Simulation summary

[GGA-PBE] tetragonal RuHfSr2O6 (100) surface (space group I4/m), film 8.5 angstroms in thickness: IP = 4.3 eV